Computed values

Compound & Space group & Theory & Calculated largest energy gap near the Fermi level [eV] & Calculated HOMO-LUMO gap [eV] \\
\hline
2H-CuAlO$_{2}$ & P6$_{3}$/mmc & DFT (LDA) & 1.997 & 1.997 \\